Computed values

AgSbF₆ [R-3, rhombohedral]
functional: r²SCAN
vibrational free energy F_vib at T = 50 K: 48 meV/atom
vibrational free energy F_vib at T = 100 K: 43 meV/atom
vibrational free energy F_vib at T = 200 K: 24 meV/atom
vibrational free energy F_vib at T = 298 K: -5 meV/atom
vibrational free energy F_vib at T = 600 K: -130 meV/atom
vibrational free energy F_vib at T = 1000 K: -354 meV/atom

Ac₆OsO₁₂ (actinium osmium oxide) [R-3, rhombohedral]
functional: r²SCAN
vibrational free energy F_vib at T = 50 K: 49 meV/atom
vibrational free energy F_vib at T = 100 K: 46 meV/atom
vibrational free energy F_vib at T = 200 K: 32 meV/atom
vibrational free energy F_vib at T = 298 K: 9 meV/atom
vibrational free energy F_vib at T = 600 K: -101 meV/atom
vibrational free energy F_vib at T = 1000 K: -304 meV/atom

Ti5GaSb2 [I4/mcm]
functional: r²SCAN
vibrational free energy F_vib at T = 50 K: 35 meV/atom
vibrational free energy F_vib at T = 100 K: 33 meV/atom
vibrational free energy F_vib at T = 200 K: 17 meV/atom
vibrational free energy F_vib at T = 298 K: -9 meV/atom
vibrational free energy F_vib at T = 600 K: -130 meV/atom
vibrational free energy F_vib at T = 1000 K: -351 meV/atom

Ga₄SnO₇ (gallium tin oxide) [Pmn2₁, orthorhombic]
functional: r²SCAN
vibrational free energy F_vib at T = 50 K: 67 meV/atom
vibrational free energy F_vib at T = 100 K: 65 meV/atom
vibrational free energy F_vib at T = 200 K: 53 meV/atom
vibrational free energy F_vib at T = 298 K: 35 meV/atom
vibrational free energy F_vib at T = 600 K: -58 meV/atom
vibrational free energy F_vib at T = 1000 K: -236 meV/atom

Bi₂O₂(C₄O₄) [C2/m, monoclinic]
functional: r2SCAN+rVV10
vibrational free energy F_vib at T = 50 K: 100 meV/atom
vibrational free energy F_vib at T = 100 K: 97 meV/atom
vibrational free energy F_vib at T = 200 K: 86 meV/atom
vibrational free energy F_vib at T = 298 K: 68 meV/atom
vibrational free energy F_vib at T = 600 K: -17 meV/atom
vibrational free energy F_vib at T = 1000 K: -180 meV/atom

Pt₃GaO₈ (platinum gallium oxide) [R-3m, rhombohedral]
functional: r2SCAN+rVV10
vibrational free energy F_vib at T = 50 K: 73 meV/atom
vibrational free energy F_vib at T = 100 K: 72 meV/atom
vibrational free energy F_vib at T = 200 K: 64 meV/atom
vibrational free energy F_vib at T = 298 K: 49 meV/atom
vibrational free energy F_vib at T = 600 K: -30 meV/atom
vibrational free energy F_vib at T = 1000 K: -190 meV/atom

marinite Li₂Fe(SO₄)₂
functional: r2SCAN+U
vibrational free energy F_vib at T = 50 K: 92 meV/atom
vibrational free energy F_vib at T = 100 K: 91 meV/atom
vibrational free energy F_vib at T = 200 K: 83 meV/atom
vibrational free energy F_vib at T = 298 K: 69 meV/atom
vibrational free energy F_vib at T = 600 K: -5 meV/atom
vibrational free energy F_vib at T = 1000 K: -154 meV/atom

palladseite (Pd₁₇Se₁₅)
functional: r²SCAN
vibrational free energy F_vib at T = 50 K: 27 meV/atom
vibrational free energy F_vib at T = 100 K: 22 meV/atom
vibrational free energy F_vib at T = 200 K: 0.0 meV/atom
vibrational free energy F_vib at T = 298 K: -33 meV/atom
vibrational free energy F_vib at T = 600 K: -178 meV/atom
vibrational free energy F_vib at T = 1000 K: -430 meV/atom

CuAl₂Cr₃Se₈ (copper aluminum chromium selenide) [R3m, rhombohedral]
functional: r²SCAN
vibrational free energy F_vib at T = 50 K: 35 meV/atom
vibrational free energy F_vib at T = 100 K: 32 meV/atom
vibrational free energy F_vib at T = 200 K: 15 meV/atom
vibrational free energy F_vib at T = 298 K: -12 meV/atom
vibrational free energy F_vib at T = 600 K: -137 meV/atom
vibrational free energy F_vib at T = 1000 K: -362 meV/atom

Cs2AgAuCl6 [I4/mmm]
functional: r2SCAN+rVV10
vibrational free energy F_vib at T = 50 K: 21 meV/atom
vibrational free energy F_vib at T = 100 K: 14 meV/atom
vibrational free energy F_vib at T = 200 K: -16 meV/atom
vibrational free energy F_vib at T = 298 K: -56 meV/atom
vibrational free energy F_vib at T = 600 K: -224 meV/atom
vibrational free energy F_vib at T = 1000 K: -506 meV/atom

CdBeSe2 [I-42d]
functional: r²SCAN
vibrational free energy F_vib at T = 50 K: 39 meV/atom
vibrational free energy F_vib at T = 100 K: 35 meV/atom
vibrational free energy F_vib at T = 200 K: 16 meV/atom
vibrational free energy F_vib at T = 298 K: -12 meV/atom
vibrational free energy F_vib at T = 600 K: -141 meV/atom
vibrational free energy F_vib at T = 1000 K: -370 meV/atom

NiCrF6 [R-3]
functional: r2SCAN+U
vibrational free energy F_vib at T = 50 K: 59 meV/atom
vibrational free energy F_vib at T = 100 K: 57 meV/atom
vibrational free energy F_vib at T = 200 K: 48 meV/atom
vibrational free energy F_vib at T = 298 K: 30 meV/atom
vibrational free energy F_vib at T = 600 K: -62 meV/atom
vibrational free energy F_vib at T = 1000 K: -241 meV/atom

BiTiSbO₆ [P-31c, trigonal]
functional: r²SCAN
vibrational free energy F_vib at T = 50 K: 65 meV/atom
vibrational free energy F_vib at T = 100 K: 63 meV/atom
vibrational free energy F_vib at T = 200 K: 53 meV/atom
vibrational free energy F_vib at T = 298 K: 35 meV/atom
vibrational free energy F_vib at T = 600 K: -55 meV/atom
vibrational free energy F_vib at T = 1000 K: -229 meV/atom

BaS₃ (barium sulfide) [P2₁2₁2, orthorhombic]
functional: r2SCAN+rVV10
vibrational free energy F_vib at T = 50 K: 33 meV/atom
vibrational free energy F_vib at T = 100 K: 28 meV/atom
vibrational free energy F_vib at T = 200 K: 6 meV/atom
vibrational free energy F_vib at T = 298 K: -26 meV/atom
vibrational free energy F_vib at T = 600 K: -166 meV/atom
vibrational free energy F_vib at T = 1000 K: -410 meV/atom

hexagonal ZnIn₂S₄ [P-3m1, trigonal]
functional: r2SCAN+rVV10
vibrational free energy F_vib at T = 50 K: 35 meV/atom
vibrational free energy F_vib at T = 100 K: 30 meV/atom
vibrational free energy F_vib at T = 200 K: 11 meV/atom
vibrational free energy F_vib at T = 298 K: -19 meV/atom
vibrational free energy F_vib at T = 600 K: -151 meV/atom
vibrational free energy F_vib at T = 1000 K: -386 meV/atom

CdGaSbSe [R3m]
functional: r2SCAN+rVV10
vibrational free energy F_vib at T = 50 K: 24 meV/atom
vibrational free energy F_vib at T = 100 K: 18 meV/atom
vibrational free energy F_vib at T = 200 K: -8 meV/atom
vibrational free energy F_vib at T = 298 K: -44 meV/atom
vibrational free energy F_vib at T = 600 K: -200 meV/atom
vibrational free energy F_vib at T = 1000 K: -466 meV/atom

Ba₂GaTaO₆ (barium gallium tantalum oxide) [Fm-3m, cubic]
functional: r²SCAN
vibrational free energy F_vib at T = 50 K: 57 meV/atom
vibrational free energy F_vib at T = 100 K: 55 meV/atom
vibrational free energy F_vib at T = 200 K: 45 meV/atom
vibrational free energy F_vib at T = 298 K: 26 meV/atom
vibrational free energy F_vib at T = 600 K: -70 meV/atom
vibrational free energy F_vib at T = 1000 K: -255 meV/atom

Y₂CSe [R3m, rhombohedral]
functional: r²SCAN
vibrational free energy F_vib at T = 50 K: 40 meV/atom
vibrational free energy F_vib at T = 100 K: 37 meV/atom
vibrational free energy F_vib at T = 200 K: 22 meV/atom
vibrational free energy F_vib at T = 298 K: -3 meV/atom
vibrational free energy F_vib at T = 600 K: -120 meV/atom
vibrational free energy F_vib at T = 1000 K: -335 meV/atom

fluorite-type PtAl₂ [Fm-3m, cubic]
functional: r²SCAN
vibrational free energy F_vib at T = 50 K: 39 meV/atom
vibrational free energy F_vib at T = 100 K: 36 meV/atom
vibrational free energy F_vib at T = 200 K: 20 meV/atom
vibrational free energy F_vib at T = 298 K: -5 meV/atom
vibrational free energy F_vib at T = 600 K: -124 meV/atom
vibrational free energy F_vib at T = 1000 K: -341 meV/atom

intermetallic LaPd₂Al₃ [P6/mmm, hexagonal]
functional: r²SCAN
vibrational free energy F_vib at T = 50 K: 32 meV/atom
vibrational free energy F_vib at T = 100 K: 28 meV/atom
vibrational free energy F_vib at T = 200 K: 10 meV/atom
vibrational free energy F_vib at T = 298 K: -20 meV/atom
vibrational free energy F_vib at T = 600 K: -153 meV/atom
vibrational free energy F_vib at T = 1000 K: -388 meV/atom

Cu₂BeSnTe₄ (copper beryllium tin telluride) [I-4, tetragonal]
functional: r2SCAN+rVV10
vibrational free energy F_vib at T = 50 K: 28 meV/atom
vibrational free energy F_vib at T = 100 K: 23 meV/atom
vibrational free energy F_vib at T = 200 K: -1 meV/atom
vibrational free energy F_vib at T = 298 K: -35 meV/atom
vibrational free energy F_vib at T = 600 K: -184 meV/atom
vibrational free energy F_vib at T = 1000 K: -440 meV/atom

Zr3Zn3N [Fd-3m]
functional: r²SCAN
vibrational free energy F_vib at T = 50 K: 38 meV/atom
vibrational free energy F_vib at T = 100 K: 35 meV/atom
vibrational free energy F_vib at T = 200 K: 19 meV/atom
vibrational free energy F_vib at T = 298 K: -7 meV/atom
vibrational free energy F_vib at T = 600 K: -129 meV/atom
vibrational free energy F_vib at T = 1000 K: -350 meV/atom

SrTiGe₂O₇ [C2, monoclinic]
functional: r²SCAN
vibrational free energy F_vib at T = 50 K: 72 meV/atom
vibrational free energy F_vib at T = 100 K: 70 meV/atom
vibrational free energy F_vib at T = 200 K: 61 meV/atom
vibrational free energy F_vib at T = 298 K: 45 meV/atom
vibrational free energy F_vib at T = 600 K: -39 meV/atom
vibrational free energy F_vib at T = 1000 K: -205 meV/atom

Ca2AuN [Cmcm]
functional: r²SCAN
vibrational free energy F_vib at T = 50 K: 37 meV/atom
vibrational free energy F_vib at T = 100 K: 32 meV/atom
vibrational free energy F_vib at T = 200 K: 12 meV/atom
vibrational free energy F_vib at T = 298 K: -18 meV/atom
vibrational free energy F_vib at T = 600 K: -150 meV/atom
vibrational free energy F_vib at T = 1000 K: -385 meV/atom